compound, symmetry, system, method, a-axis lattice constant [Å], lattice parameter c [Å], mass density [g/cm³], mean distance to the closest neighbouring atom [Å], d_min(Ni–first shell) [Å], d_max from Ni to its first coordination shell [Å]
zinc nickel oxide (ZnNi3O4), R-3m, biaxially strained by +1% in the (0001) plane, GGA-PBEsol, 5.950, 7.099, 6.992, 2.086, 2.086, 2.086